Simulation summary

1. γ-InSe (space group R3m): r2SCAN+D3(BJ)-ATM calculated smallest direct gap 0.839 eV; vs lab value: smallest direct gap 1.35 eV (rhombohedral)
2. ordered In0.5Al0.5GaS3 (space group #8): PBEsol calculated smallest direct gap 1.579 eV